[rev-vdW-DF2] reaction MoO2Cl2(g) + 3/2 Si2H6(g) → Mo(s) + SiCl2(g) + 2 SiO(g) + 9/2 H2(g) (remark: this method missed its lab check, putting depositions too far uphill): ZPE-uncorrected reaction energy (electronic energies only) = 2.76 eV, Gibbs reaction energy at 200 °C, all gases at 1 bar each = -0.45 eV, Gibbs reaction energy at 300 °C, all gases at 1 bar each = -1.06 eV, Gibbs reaction energy at 400 °C, all gases at 1 bar each = -1.67 eV
[r²SCAN+rVV10//rev-vdW-DF2] reaction 6 Al(N(CH3)2)3(g) + 1/2 [ScBr3]2(g) → Al3Sc(s) + 3 AlBr(g) + 18 CH3NCH2(g) + 9 H2(g) (remark: this method missed its lab check, putting depositions too far uphill): ZPE-uncorrected reaction energy (electronic energies only) = 34.43 eV, Gibbs reaction energy at 200 °C, all gases at 1 bar each = 14.24 eV, Gibbs reaction energy at 300 °C, all gases at 1 bar each = 10.71 eV, Gibbs reaction energy at 400 °C, all gases at 1 bar each = 7.18 eV
[r²SCAN+rVV10//rev-vdW-DF2] reaction Ir(EtCp)(CO)2(g) → Ir(s) + 23/4 C(s) + CO2(g) + 9/4 CH4(g) (remark: this method missed its lab check, putting depositions too far uphill): ZPE-uncorrected reaction energy (electronic energies only) = -3.87 eV, Gibbs reaction energy at 200 °C, all gases at 1 bar each = -5.07 eV, Gibbs reaction energy at 300 °C, all gases at 1 bar each = -5.30 eV, Gibbs reaction energy at 400 °C, all gases at 1 bar each = -5.51 eV
[optB88-vdW//rev-vdW-DF2] reaction Mo(s) + MoI4(g) → 2 MoI2(s) (remark: this method missed its lab check, putting depositions too far uphill): ZPE-uncorrected reaction energy (electronic energies only) = -2.86 eV, Gibbs reaction energy at 200 °C, all gases at 1 bar each = -1.66 eV, Gibbs reaction energy at 300 °C, all gases at 1 bar each = -1.43 eV, Gibbs reaction energy at 400 °C, all gases at 1 bar each = -1.20 eV
[rev-vdW-DF2] the reaction MoO2Cl2(g) + 3 SiH4(g) → MoSi2(s) + SiCl2(g) + 4 H2(g) + 2 H2O(g) (remark: this method missed its lab check, putting depositions too far uphill): ZPE-uncorrected reaction energy (electronic energies only) = -1.50 eV, Gibbs reaction energy at 200 °C, all gases at 1 bar each = -2.95 eV, Gibbs reaction energy at 300 °C, all gases at 1 bar each = -3.29 eV, Gibbs reaction energy at 400 °C, all gases at 1 bar each = -3.63 eV
[rev-vdW-DF2] reaction WBr5(g) + 9 SiH3Cl(g) → WSi2(s) + 5/2 SiBr2(g) + 9/2 SiCl2(g) + 27/2 H2(g) (remark: this method missed its lab check, putting depositions too far uphill): ZPE-uncorrected reaction energy (electronic energies only) = 4.92 eV, Gibbs reaction energy at 200 °C, all gases at 1 bar each = -1.97 eV, Gibbs reaction energy at 300 °C, all gases at 1 bar each = -3.24 eV, Gibbs reaction energy at 400 °C, all gases at 1 bar each = -4.53 eV
[r²SCAN+rVV10//rev-vdW-DF2] reaction Ru(cymene)(tmm)(g) + 14 O2(g) → Ru(s) + 14 CO2(g) + 10 H2(g), cymene: p-cymene, tmm: trimethylenemethane (remark: this method missed its lab check, putting depositions too far uphill): ZPE-uncorrected reaction energy (electronic energies only) = -53.08 eV, Gibbs reaction energy at 200 °C, all gases at 1 bar each = -59.39 eV, Gibbs reaction energy at 300 °C, all gases at 1 bar each = -60.40 eV, Gibbs reaction energy at 400 °C, all gases at 1 bar each = -61.44 eV
[RPBE//rev-vdW-DF2] reaction Co(CO)3(NO)(g) + 3 SiH3Cl(g) → CoSi2(s) + SiHCl3(g) + 3 CO(g) + 4 H2(g) + NO(g) (remark: this method missed its lab check, putting depositions too far uphill): ZPE-uncorrected reaction energy (electronic energies only) = 2.18 eV, Gibbs reaction energy at 200 °C, all gases at 1 bar each = -0.93 eV, Gibbs reaction energy at 300 °C, all gases at 1 bar each = -1.50 eV, Gibbs reaction energy at 400 °C, all gases at 1 bar each = -2.08 eV
[rev-vdW-DF2] reaction Ru(acac)3(g) + 1/2 Si2H6(g) → RuSi(s) + 3 CH3CHO(g) + 3 C2H4(g) + 3 CO(g), acac: acetylacetonate (remark: this method missed its lab check, putting depositions too far uphill): ZPE-uncorrected reaction energy (electronic energies only) = 4.45 eV, Gibbs reaction energy at 200 °C, all gases at 1 bar each = -1.87 eV, Gibbs reaction energy at 300 °C, all gases at 1 bar each = -3.08 eV, Gibbs reaction energy at 400 °C, all gases at 1 bar each = -4.28 eV
[r²SCAN+rVV10//rev-vdW-DF2] the reaction Ni(CH2CHCH2)Cp(g) + 1/3 Si3H8(g) → NiSi(s) + 8/5 CpH(g) + 23/15 H2(g) (remark: this method missed its lab check, putting depositions too far uphill): ZPE-uncorrected reaction energy (electronic energies only) = -1.30 eV, Gibbs reaction energy at 200 °C, all gases at 1 bar each = -2.36 eV, Gibbs reaction energy at 300 °C, all gases at 1 bar each = -2.55 eV, Gibbs reaction energy at 400 °C, all gases at 1 bar each = -2.75 eV
[optB88-vdW//rev-vdW-DF2] the reaction 27/4 CoSi2(s) + Co(CO)3(NO)(g) → 1/4 Si3N4(s) + 31/4 CoSi(s) + 2 SiO2(s) + 3 SiC(s) (remark: this method missed its lab check, putting depositions too far uphill): ZPE-uncorrected reaction energy (electronic energies only) = -16.54 eV, Gibbs reaction energy at 200 °C, all gases at 1 bar each = -14.60 eV, Gibbs reaction energy at 300 °C, all gases at 1 bar each = -14.22 eV, Gibbs reaction energy at 400 °C, all gases at 1 bar each = -13.82 eV
[optB88-vdW//rev-vdW-DF2] reaction 2 Ni(Me-amd)2(g) + SiH3Cl(g) → Ni2Si(s) + 3 HMe-amd(g) + CH3NCCH2(g) + HCN(g) + H2(g) + HCl(g), HMe-amd: N,N'-dimethylacetamidine, Me-amd: N,N'-dimethylacetamidinate (remark: this method missed its lab check, putting depositions too far uphill): ZPE-uncorrected reaction energy (electronic energies only) = 0.37 eV, Gibbs reaction energy at 200 °C, all gases at 1 bar each = -2.62 eV, Gibbs reaction energy at 300 °C, all gases at 1 bar each = -3.20 eV, Gibbs reaction energy at 400 °C, all gases at 1 bar each = -3.78 eV
[r²SCAN+rVV10//rev-vdW-DF2] reaction Ti(CH3)Cl3(g) + 7/2 SiH4(g) → TiSi2(s) + 3/2 SiCl2(g) + 13/2 H2(g) + CH4(g) (remark: this method missed its lab check, putting depositions too far uphill): ZPE-uncorrected reaction energy (electronic energies only) = 1.25 eV, Gibbs reaction energy at 200 °C, all gases at 1 bar each = -1.24 eV, Gibbs reaction energy at 300 °C, all gases at 1 bar each = -1.73 eV, Gibbs reaction energy at 400 °C, all gases at 1 bar each = -2.22 eV
[r²SCAN+rVV10//rev-vdW-DF2] reaction 1/2 IrAl(s) + Al(C2H5)3(g) → 1/2 IrAl3(s) + 9/4 C(s) + 15/4 CH4(g) (remark: this method missed its lab check, putting depositions too far uphill): ZPE-uncorrected reaction energy (electronic energies only) = -2.70 eV, Gibbs reaction energy at 200 °C, all gases at 1 bar each = -4.21 eV, Gibbs reaction energy at 300 °C, all gases at 1 bar each = -4.49 eV, Gibbs reaction energy at 400 °C, all gases at 1 bar each = -4.76 eV
[rev-vdW-DF2] reaction 1/2 [IrCl3]2(g) + 3/2 H2(g) → Ir(s) + 3 HCl(g) (remark: this method missed its lab check, putting depositions too far uphill): ZPE-uncorrected reaction energy (electronic energies only) = -1.91 eV, Gibbs reaction energy at 200 °C, all gases at 1 bar each = -2.60 eV, Gibbs reaction energy at 300 °C, all gases at 1 bar each = -2.74 eV, Gibbs reaction energy at 400 °C, all gases at 1 bar each = -2.89 eV
[rev-vdW-DF2] reaction 2 AlH3(N(CH3)3)(g) + Rh(CH2CHCH2)(CO)2(g) → RhAl(s) + AlH2(CH2CHCH2)(g) + 2 N(CH3)3(g) + 2 CO(g) + 2 H2(g) (remark: this method missed its lab check, putting depositions too far uphill): ZPE-uncorrected reaction energy (electronic energies only) = -0.17 eV, Gibbs reaction energy at 200 °C, all gases at 1 bar each = -2.90 eV, Gibbs reaction energy at 300 °C, all gases at 1 bar each = -3.42 eV, Gibbs reaction energy at 400 °C, all gases at 1 bar each = -3.93 eV